Computed values

Within optB88-vdW//r2SCAN+rVV10, the reaction MoCl5 → MoCl4* + Cl* at a full inhibitor layer of imidazole (bound by imidazole → C3H3N2* + ½ H2; 6.1 per nm²) on clean W(110) surface (1.48 nm² cell) (remark: not checked against measurements; other bonds change too; the inhibitors move aside, over an unknown barrier) is found to have a reaction energy (from the separated reactants to the adsorbed products) of -2.08 eV.
Within transition-state theory on HSE06-D3(BJ)//r2SCAN+rVV10, (cyclopentadienyl)tris(dimethylamido)hafnium adsorbed on a full inhibitor layer of 1-hexyne (bound by BuCCH + OH* → C6H9* + H2O; 5.0 per nm²), less one molecule per cell, on OH-terminated amorphous HfO$_2$ (6.7 OH nm⁻²) (1.19 nm² cell, gas at 10 Pa) (remark: not checked against measurements; one patch of a glass that a learned potential made; with estimated vibrations) is found to have a log10 of the equilibrium fractional coverage by the intact molecule, ignoring reactions (250 °C) of -8.2.